{"compound": "Cs2InBiF6", "space_group": "Fm-3m, no. 225", "method": "PBE", "average electron effective mass [mₑ]": 0.37}
{"compound": "BAl5N5P", "space_group": "P3m1, no. 156", "system": "+1.6% strain applied along the [0001] axis", "method": "LDA", "remark": "doubtful", "average electron effective mass [mₑ]": 0.66}
{"compound": "SnSi2O6", "space_group": "C222, no. 21", "system": "ε_biax = +1.5% in the (100) plane", "method": "PBE", "average electron effective mass [mₑ]": 0.62}
{"compound": "AlB3N4", "space_group": "Imm2, no. 44", "method": "PBE+D4", "average electron effective mass [mₑ]": 0.65}
{"compound": "Sc2AlBN4", "space_group": "Pm, no. 6", "system": "constrained to the Ga2AlBN4 lattice", "method": "PBE", "average electron effective mass [mₑ]": 1.05}
{"compound": "Hf2ZrO6", "space_group": "I4/mmm, no. 139", "system": "at p = 12 GPa", "method": "r2SCAN", "average electron effective mass [mₑ]": 0.97}
{"compound": "marcasite-type RuAs2", "space_group": "Pnnm, no. 58", "system": "ε_biax = +3% in the (001) plane", "method": "WC", "average electron effective mass [mₑ]": 0.70}
{"compound": "In3AlN4", "space_group": "Pm", "method": "PBEsol", "average electron effective mass [mₑ]": 0.07}
{"compound": "SnCdS2", "system": "two-dimensional structure", "method": "rSCAN", "average electron effective mass [mₑ]": 0.37}
{"compound": "GeHfO4", "space_group": "P2_1/m, no. 11", "method": "PBEsol", "average electron effective mass [mₑ]": 0.65}
{"compound": "Cu2GaAlO4", "space_group": "P-3m1", "method": "LDA", "average electron effective mass [mₑ]": 0.55}
{"compound": "ordered Cd0.5Hg0.5InAlO4", "space_group": "Pm, no. 6", "system": "ε_biax = -2.4% in the (001) plane", "method": "PBE", "average electron effective mass [mₑ]": 0.19}
{"compound": "BaPbTi2O6", "space_group": "Pmm2, no. 25", "method": "PBE", "remark": "doubtful", "average electron effective mass [mₑ]": 0.85}
{"compound": "CaPbZr2O6", "space_group": "Amm2", "system": "at 4 GPa", "method": "RPBE", "remark": "doubtful", "average electron effective mass [mₑ]": 0.75}
{"compound": "ZrSiC2", "space_group": "P3m1, no. 156", "system": "P3m1 ordering, 38% unlike pairs", "method": "PBEsol", "average electron effective mass [mₑ]": 0.28}
{"compound": "MgO", "system": "+3% strain applied along the [111] axis", "method": "rSCAN", "average electron effective mass [mₑ]": 0.34}